Relaxed structures from a DFT study of S at the coincidence interface of W(001) with TiN(001)

They can include metastable forms and reference structures, such as a clean host or a free molecule. Learned potentials proposed many of the starting structures, and made any amorphous part.

A slab (N36STi36W70), relaxed in r2SCAN with the first 26 atoms held:
143
Lattice="6.3378 6.3378 0 -6.3378 6.3378 0 0 0 34.14" pbc="T T F"
N 4.22 8.4 12.74
Ti -2.116 4.141 12.835
Ti 2.026 4.206 12.84
N -2.119 6.201 12.781
Ti 0.068 2.067 12.921
N -0.037 4.132 12.942
Ti -4.272 6.193 12.874
Ti 0.036 6.19 12.873
Ti 2.041 8.398 12.907
Ti 0.068 10.536 12.866
Ti 4.22 6.175 13.001
N 2.133 6.314 12.973
N 6.306 6.317 12.971
N -4.193 8.297 13.003
N -0.04 8.288 12.989
Ti -2.117 8.389 13.007
N 2.137 10.468 12.963
N -2.12 10.441 13.229
W -0.519 0.673 15.1
W -3.765 3.986 15.102
W -0.496 3.985 15.098
W 2.596 7.008 15.104
W -3.68 7.329 15.145
W -0.574 7.338 15.132
W 2.849 3.907 15.223
W -0.785 10.265 15.238
N -0.006 2.018 6.5
N -2.118 4.129 6.495
N 2.116 4.128 6.529
N -4.227 6.247 6.506
N -0.008 6.247 6.504
N 4.221 6.243 6.501
N -2.117 8.356 6.508
N 2.109 8.356 6.502
N -0.012 10.466 6.53
Ti 4.22 8.356 6.645
Ti -0.005 4.129 6.668
Ti -2.118 6.244 6.653
Ti 2.112 6.243 6.678
Ti -4.226 8.355 6.68
Ti -0.008 8.355 6.681
Ti -2.117 10.469 6.691
Ti 2.109 10.468 6.669
Ti -0.008 12.582 6.68
N -2.118 6.245 8.645
N 4.221 8.355 8.639
Ti 0.003 2.017 8.665
Ti -2.118 4.133 8.657
N -0.005 4.129 8.655
Ti 2.105 4.136 8.713
Ti -4.238 6.24 8.677
Ti 0.004 6.24 8.675
N 2.113 6.247 8.68
Ti 4.221 6.241 8.66
N -4.226 8.358 8.685
Ti -2.117 8.358 8.668
N -0.008 8.359 8.684
Ti 2.101 8.356 8.668
N -2.117 10.469 8.699
Ti -0.001 10.473 8.714
N 2.108 10.467 8.659
N -0.009 12.584 8.683
Ti -0.018 4.121 10.747
N 0.007 2.023 10.804
N -2.119 4.132 10.767
N 2.114 4.132 10.809
N -4.233 6.245 10.793
N -0.003 6.245 10.791
N 4.22 6.23 10.835
Ti -2.118 6.288 10.802
Ti 2.136 6.276 10.795
Ti -4.197 8.347 10.819
Ti -0.041 8.346 10.816
Ti 4.224 8.324 10.817
N -2.118 8.373 10.848
N 2.097 8.361 10.803
Ti -2.115 10.46 10.843
N -0.011 10.47 10.82
Ti 2.116 10.46 10.755
Ti -0.033 12.614 10.8
W -2.133 2.385 16.594
W 1.018 2.393 16.636
W -5.289 5.551 16.625
W -2.131 5.562 16.6
W 1.023 5.552 16.618
W 1.054 8.734 16.639
W 4.201 5.59 16.712
W -2.132 8.705 16.776
W -3.71 3.975 18.248
W -0.561 3.975 18.245
W -0.546 0.815 18.256
W 2.604 3.978 18.279
W -3.728 7.127 18.266
W -0.54 7.129 18.263
W 2.613 7.153 18.258
W -0.535 10.317 18.283
W -2.137 2.392 19.812
W 1.027 2.389 19.828
W -5.302 5.558 19.833
W -2.136 5.554 19.818
W 1.031 5.558 19.825
W 4.203 5.565 19.843
W 1.04 8.727 19.834
W -2.135 8.725 19.859
W -0.551 0.806 21.412
W -3.718 3.973 21.425
W -0.558 3.973 21.417
W 2.614 3.973 21.416
W -3.722 7.14 21.424
W -0.55 7.141 21.415
W 2.617 7.143 21.422
W -0.549 10.312 21.423
W -2.138 2.391 22.995
W 1.022 2.387 22.992
W -5.294 5.555 23.015
W -2.138 5.554 22.997
W 1.02 5.559 22.99
W 4.205 5.558 22.998
W -2.132 8.723 23.003
W 1.044 8.728 23.015
W -0.546 0.805 24.553
W -3.697 3.972 24.583
W -0.589 3.972 24.599
W 2.606 3.971 24.559
W -3.73 7.134 24.597
W -0.546 7.14 24.552
W 2.607 7.148 24.597
W -0.538 10.309 24.579
W 0.989 2.415 26.148
W 0.989 5.532 26.147
W 4.202 5.565 26.125
W -2.133 8.717 26.129
W -2.104 2.314 26.189
W -5.309 5.569 26.229
W -2.106 5.629 26.194
W 1.031 8.713 26.23
S -3.617 3.971 27.24
W -0.482 0.694 27.584
W -0.48 7.247 27.582
W 2.803 3.97 27.651
W 2.483 6.783 27.666
W -3.861 7.496 27.665
W -0.885 10.319 27.682

A slab (N36Ti36W71), relaxed in r2SCAN with the first 26 atoms held:
143
Lattice="6.3378 6.3378 0 -6.3378 6.3378 0 0 0 34.14" pbc="T T F"
N 4.22 8.4 12.74
Ti -2.116 4.141 12.835
Ti 2.026 4.206 12.84
N -2.119 6.201 12.781
Ti 0.068 2.067 12.921
N -0.037 4.132 12.942
Ti -4.272 6.193 12.874
Ti 0.036 6.19 12.873
Ti 2.041 8.398 12.907
Ti 0.068 10.536 12.866
Ti 4.22 6.175 13.001
N 2.133 6.314 12.973
N 6.306 6.317 12.971
N -4.193 8.297 13.003
N -0.04 8.288 12.989
Ti -2.117 8.389 13.007
N 2.137 10.468 12.963
N -2.12 10.441 13.229
W -0.519 0.673 15.1
W -3.765 3.986 15.102
W -0.496 3.985 15.098
W 2.596 7.008 15.104
W -3.68 7.329 15.145
W -0.574 7.338 15.132
W 2.849 3.907 15.223
W -0.785 10.265 15.238
N -0.006 2.02 6.499
N -2.119 4.131 6.494
N 2.115 4.13 6.528
N -4.228 6.248 6.505
N -0.008 6.249 6.503
N 4.22 6.245 6.5
N -2.118 8.357 6.508
N 2.109 8.358 6.501
N -0.013 10.468 6.529
Ti 4.22 8.358 6.644
Ti -0.005 4.131 6.667
Ti -2.118 6.246 6.652
Ti 2.112 6.245 6.677
Ti -4.228 8.355 6.679
Ti -0.008 8.357 6.68
Ti -2.119 10.469 6.69
Ti 2.108 10.47 6.669
Ti -0.011 12.582 6.679
N -2.118 6.247 8.644
N 4.22 8.356 8.638
Ti 0.001 2.018 8.665
Ti -2.118 4.135 8.656
N -0.006 4.13 8.655
Ti 2.104 4.137 8.712
Ti -4.239 6.242 8.677
Ti 0.003 6.242 8.674
N 2.113 6.248 8.68
Ti 4.22 6.243 8.659
N -4.227 8.359 8.685
Ti -2.118 8.359 8.667
N -0.009 8.36 8.684
Ti 2.101 8.358 8.668
N -2.118 10.47 8.699
Ti -0.003 10.474 8.714
N 2.107 10.469 8.658
N -0.01 12.584 8.683
Ti -0.018 4.121 10.746
N 0.006 2.024 10.804
N -2.119 4.133 10.767
N 2.114 4.133 10.807
N -4.233 6.246 10.793
N -0.003 6.246 10.79
N 4.219 6.23 10.835
Ti -2.118 6.288 10.802
Ti 2.136 6.277 10.795
Ti -4.198 8.348 10.819
Ti -0.041 8.347 10.815
Ti 4.224 8.325 10.817
N -2.118 8.374 10.847
N 2.097 8.361 10.803
Ti -2.116 10.46 10.844
N -0.012 10.47 10.82
Ti 2.116 10.46 10.755
Ti -0.034 12.614 10.8
W -2.13 2.386 16.594
W 1.02 2.397 16.637
W -5.286 5.555 16.621
W -2.128 5.566 16.6
W 1.025 5.554 16.62
W 1.056 8.736 16.639
W 4.203 5.591 16.713
W -2.13 8.706 16.776
W -3.703 3.977 18.244
W -0.556 3.978 18.246
W -0.542 0.82 18.254
W 2.609 3.983 18.276
W -3.723 7.13 18.272
W -0.534 7.132 18.259
W 2.619 7.158 18.259
W -0.532 10.32 18.284
W -2.128 2.4 19.813
W 1.033 2.392 19.832
W -5.295 5.562 19.825
W -2.13 5.557 19.819
W 1.038 5.564 19.832
W 4.209 5.572 19.849
W 1.047 8.731 19.833
W -2.129 8.729 19.86
W -0.542 0.811 21.411
W -3.713 3.98 21.409
W -0.544 3.979 21.42
W 2.625 3.979 21.416
W -3.715 7.145 21.435
W -0.542 7.147 21.41
W 2.628 7.153 21.425
W -0.544 10.318 21.429
W -2.124 2.398 22.994
W 1.04 2.4 22.999
W -5.297 5.563 22.982
W -2.122 5.562 22.997
W 1.041 5.564 23.003
W 4.207 5.561 23.007
W -2.131 8.728 23.005
W 1.039 8.73 23.002
W -0.554 0.819 24.557
W -3.704 3.969 24.555
W -0.528 3.995 24.598
W 2.626 3.986 24.553
W -0.536 7.147 24.553
W -3.707 7.151 24.61
W 2.633 7.156 24.611
W -0.555 10.305 24.581
W -5.34 5.519 26.117
W -2.091 2.433 26.175
W 1.065 2.404 26.173
W -2.117 5.588 26.173
W 1.044 5.566 26.2
W 4.199 5.552 26.2
W -2.112 8.747 26.189
W 1.03 8.723 26.197
W 2.625 3.951 27.547
W -0.569 7.146 27.547
W -0.453 0.729 27.603
W -3.794 4.069 27.603
W 2.766 7.29 27.58
W -3.733 7.125 27.742
W -5.192 5.67 28.981
